DFT results

LaYRuPd (F4̄3m), substitutional Ag impurity at the Ru site, on 1 of 8 sublattice sites; PBEsol; density of states within about 0.4 eV of the Fermi level 0.536 states/eV per atom
SrMgAl₂Si₂ (P3̄m1); LDA; density of states within about 0.4 eV of the Fermi level 0.296 states/eV per atom
Ti2Ir2Co2ZnIn (P-4m2), Sn substituting for In, 1 in 4; PBEsol; density of states within about 0.4 eV of the Fermi level 0.495 states/eV per atom; spin polarisation near the Fermi level 38.50 %; net spin moment of the cell 5.207 μB; largest spin moment on one atom 0.732 μB
HfTa₂MoC₃ (R3m); r2SCAN; density of states within about 0.4 eV of the Fermi level 0.253 states/eV per atom
AuAg4Ga (Amm2); PBEsol; density of states within about 0.4 eV of the Fermi level 0.263 states/eV per atom
MgY2Rh4P3 (C222), Hf substituting for Y, 1 in 6; r2SCAN; density of states within about 0.4 eV of the Fermi level 0.417 states/eV per atom
Sc₆IrAg₅ (Immm), substitutional Mg impurity at the Ag site (site 1 of 3), on 1 of 10 sublattice sites; HSE06; density of states within about 0.4 eV of the Fermi level 0.574 states/eV per atom
V2Sn3Se10 (C2/m); r2SCAN+D3(BJ); density of states within about 0.4 eV of the Fermi level 0.392 states/eV per atom; spin polarisation near the Fermi level 60.80 %; largest spin moment on one atom 1.372 μB
AgInGa₅ (P4/mmm); r2SCAN+SOC; density of states within about 0.4 eV of the Fermi level 0.339 states/eV per atom
Co₂CuAl₃ (P4/mmm); HSE12s; density of states within about 0.4 eV of the Fermi level 0.216 states/eV per atom
Hf₂TiCN₂ (P3̄m1), neutral Ti vacancy, 24 atoms/cell; r2SCAN; density of states within about 0.4 eV of the Fermi level 0.199 states/eV per atom
Mn₄Co₄SiGe₃ (Pm); PBEsol (remark: doubtful: the average over energy may be far from the value at the Fermi level itself, and can even change the other way); density of states within about 0.4 eV of the Fermi level 0.655 states/eV per atom
B20 NiSi (P213), Pd substituting for Si, 1 in 16; HSEsol; density of states within about 0.4 eV of the Fermi level 0.201 states/eV per atom
TaNb2C2 (R-3m), Mo substituting for Nb, 1 in 14; r2SCAN; density of states within about 0.4 eV of the Fermi level 0.400 states/eV per atom
Nb₂Ni (C2/m); HSE06; density of states within about 0.4 eV of the Fermi level 0.640 states/eV per atom
Zr₂Co₁₂P₇ (P6̄), substitutional Nb impurity at the Zr site (18-fold site), on 1 of 4 sublattice sites; r2SCAN+rVV10; density of states within about 0.4 eV of the Fermi level 0.409 states/eV per atom; spin polarisation near the Fermi level 15.92 %; net spin moment of the cell 15.8 μB; largest spin moment on one atom 1.254 μB
LaNiGe2 (Pnma); LDA; density of states within about 0.4 eV of the Fermi level 0.415 states/eV per atom
LaYCo₄ (Pmmm), substitutional Ni impurity at the Co site (site 2 of 2), on 1 of 16 sublattice sites; r2SCAN; density of states within about 0.4 eV of the Fermi level 0.645 states/eV per atom; spin polarisation near the Fermi level -21.30 %; net spin moment of the cell 18.32 μB; largest spin moment on one atom 1.642 μB
Ti₃Sn (Pm3̄n); HSE06; density of states within about 0.4 eV of the Fermi level 1.173 states/eV per atom
Nb11Mo (C2/m), neutral Nb vacancy (site 2 of 5), 36-atom cell; PBEsol; density of states within about 0.4 eV of the Fermi level 1.279 states/eV per atom
Ni₃GeTe₂ (P6₃/mmc); LDA; density of states within about 0.4 eV of the Fermi level 0.569 states/eV per atom
TaNb3Mn2In2 (I4/mmm); PBEsol; density of states within about 0.4 eV of the Fermi level 0.736 states/eV per atom; energy of mixing from Nb2MnIn and Ta2MnIn in the P4/mmm structure -0.740 meV/atom
Mg₅Pd₂Cu (Pbam), substitutional Ca impurity at the Mg site (13-fold site), on 1 of 20 sublattice sites; PBEsol; density of states within about 0.4 eV of the Fermi level 0.349 states/eV per atom
NbWRh2Ni4 (Cmmm); WC; density of states within about 0.4 eV of the Fermi level 0.937 states/eV per atom
La₂Ir (P3̄m1), neutral H interstitial, 27 atoms/cell; HSE06; density of states within about 0.4 eV of the Fermi level 0.607 states/eV per atom
SnPtS₂Te₂ (Imm2); optPBE-vdW; density of states within about 0.4 eV of the Fermi level 0.285 states/eV per atom
Sc4Pd2CuIn (R-3m); HSE06; density of states within about 0.4 eV of the Fermi level 0.502 states/eV per atom
Y₄SiSeS₂ (P2/m); PBEsol; density of states within about 0.4 eV of the Fermi level 0.325 states/eV per atom
Fe₄RhNi₃ (Pmma), substitutional Pd impurity at the Rh site, on 1 of 4 sublattice sites; r2SCAN (remark: doubtful: the cells may differ in a second way, such as a distortion that only some of them made, so their differences needn't come from the stated change); density of states within about 0.4 eV of the Fermi level 0.717 states/eV per atom; spin polarisation near the Fermi level -59.87 %; net spin moment of the cell 58.25 μB; largest spin moment on one atom 3.104 μB
Nb₁₅ReRh₁₆ (I4/mmm); MS0; density of states within about 0.4 eV of the Fermi level 0.741 states/eV per atom
Ta₂NbNi₃Al₆ (Cm), neutral Ni vacancy (next to 4 Al, 3 Ni and 4 Ta), 36 atoms/cell; PBEsol; density of states within about 0.4 eV of the Fermi level 0.668 states/eV per atom
Ba2AuCu3As4 (C222), P substituting for As (site 1 of 3), 1 in 12; r2SCAN; density of states within about 0.4 eV of the Fermi level 0.362 states/eV per atom